1. amorphous SiO$_{2}$ with a surface F coverage of 4.1 nm⁻², etch step (*O)3SiF + CF2(g) → (*O)2SiF-CF2-*O (CF2 inserting into the Si-O back bond), site Si initially bonded to F (1.56 Å), O (1.61 Å), O (1.62 Å) and O (1.64 Å), breaking the 1.62 Å bond, 1.45 nm² cell: HSE06-D3(BJ)//r2SCAN+rVV10 with a ωB97M-V cluster correction (remark: r2SCAN+rVV10 missed its lab check on barriers; one patch of a glass that a learned potential made; one site of one small amorphous model; the surface is metastable, as it has a lower form) E$_{act}$ (adsorbed reactants → TS) 0.88 eV, ΔE‡ measured from the separated reactants 0.61 eV, reverse barrier height 1.78 eV, overall activation barrier ΔE‡ (largest uphill difference between any state and a subsequent one) 0.88 eV
2. (2×1) Ge(100) with one hydrogen atom chemisorbed on each atom of the surface dimers, etch step (*Ge)2(*GeH)GeBr + HF(g) → (*Ge)2GeBrF + *GeH2 (HF breaking the Ge-Ge dimer bond), in-plane cell area of 1.28 nm²: HSE06-D3(BJ)//r2SCAN+rVV10 with a ωB97M-V cluster correction (remark: r2SCAN+rVV10 missed its lab check on barriers) E$_{act}$ (adsorbed reactants → TS) 1.70 eV, ΔE‡ measured from the separated reactants 1.40 eV, reverse barrier height 1.83 eV
3. β-phase Si$_{3}$N$_{4}$(0001) at coverages of 6.0 NH$_{2}$ nm⁻² and 6.0 NH nm⁻², reaction Si-N-H* + AlCl3 → Si-N-AlCl2* + HCl (next cycle's ligand exchange; following N-H* + SiCl4 → N-SiCl3* + HCl and then N-SiCl3* + NH3 → N-SiCl2(NH2)* + HCl and then N-SiCl2(NH2)* + NH3 → N-SiCl(NH2)2* + HCl and then N-SiCl(NH2)2* + NH3 → N-Si(NH2)3* + HCl; the grafted Si is bonded to one NH of the surface), simulation cell of area 1.50 nm²: HSE06-D3(BJ)//r2SCAN+rVV10 (remark: r2SCAN+rVV10 missed its lab check on barriers) E$_{act}$ (adsorbed reactants → TS) 0.80 eV, E(TS) − E(separated reactants) -1.76 eV, backward activation energy from the adsorbed product complex 0.07 eV, overall energy barrier including desorption (largest rise from any state to a subsequent one) 1.11 eV
4. Ge(001)-(2×1) with all other surface sites capped by H, reaction Si2H6(g) → SiH3* + SiH3* (dissociative adsorption; SiH3 goes to the Ge atom and SiH3 to the Ga atom) at the two atoms of one dimer (bare Ge and bare Ga), surface supercell of 2.56 nm²: HSE06-D3(BJ)//r2SCAN+rVV10 with a ωB97M-V cluster correction (remark: r2SCAN+rVV10 missed its lab check on barriers) barrier height referenced to the adsorbed state 0.80 eV, apparent barrier referenced to separated reactants 0.30 eV, E$_{a}$,overall (largest energy increase from any state to a later one) 0.80 eV
5. AlN(0001) carrying three F atoms per four outermost-layer Al atoms, etch step *AlF2 + *N + HF(g) + H2O(g) → *AlF2-F + *N-H + H2O(g) (HF splitting its H-F bond over AlF2 and N, with H2O as the proton's relay), in-plane cell area of 1.00 nm²: RPBE//r2SCAN+rVV10 (remark: not checked against measurements; a barrierless path may exist; a higher saddle may lie on the way; a lower path may exist; the polar slab has an unscreened field; the saddle covers only a later part of the step) E$_{act}$ (adsorbed reactants → TS) 2.62 eV, ΔE‡ measured from the separated reactants -0.25 eV
6. (2×1) Si(100) with one hydrogen atom chemisorbed on each atom of the surface dimers, etch step (*Si)2(*SiH)SiF + HF(g) → (*Si)(*SiH)SiF2 + *SiH (HF breaking the Si-Si back bond; doped with P; P in place of a subsurface Si, two bonds from the site), in-plane cell area of 1.18 nm²: r2SCAN+rVV10 (remark: this method missed its lab check on barriers; a state is metallic, and so sensitive to the k-mesh; for very heavy doping, and the dopant's effect is uncertain by about 0.1 eV) E$_{act}$ (adsorbed reactants → TS) 1.57 eV, ΔE‡ measured from the separated reactants 1.16 eV, reverse barrier height 1.87 eV
7. Si0.5Ge0.5(100)-(2×1), with one H on each dimer atom, etch step (*Ge)SiF3 + HF(g) + H2O(g) → *GeH + H2O(g) + SiF4(g) (HF breaking the last Si-Ge back bond, with H2O as the proton's relay; once the site has reacted with 2 HF), at a site where one Si atom starts bonded to F at 1.58, F at 1.59, F at 1.59, Ge at 2.37 Å, 1.22 nm² cell: RPBE//r2SCAN+rVV10 (remark: r2SCAN+rVV10 missed its lab check on barriers; a lower path may exist; one random arrangement of the alloy) E(TS) − E(adsorbed state) 1.28 eV, energy of the TS referenced to the separated reactants 1.10 eV, backward barrier from the adsorbed product state 2.51 eV
8. otherwise clean GaN(10-10) surface, reaction NH3(g) + C2H5* → NH2* + C2H6(g) (exchange with a surface group; the molecule's H atom bonds to the surface group's C atom, and the rest of the molecule stays on the surface) at a surface Ga atom, with an H-terminated N neighbour, 1.32 nm² supercell: r2SCAN+rVV10 (remark: not checked against measurements) barrier height referenced to the adsorbed state 1.63 eV, apparent barrier referenced to separated reactants -0.06 eV, backward barrier from the adsorbed products 0.23 eV
9. hydroxylated monoclinic HfO$_{2}$(-111) surface bearing 2.3 terminal OH, 2.3 bridging OH and 2.3 H$_{2}$O per nm², reaction O-H* + TiCl4 → O-TiCl3* + HCl (first ligand exchange), simulation cell of area 1.31 nm²: rev-vdW-DF2//r2SCAN+rVV10 (remark: r2SCAN+rVV10 missed its lab check on barriers; a lower path may exist; other bonds change too) E$_{act}$ (adsorbed reactants → TS) 0.81 eV, E(TS) − E(separated reactants) -0.92 eV, ΔE‡_rev (from an intermediate) 0.88 eV, overall energy barrier including desorption (largest rise from any state to a subsequent one) 0.81 eV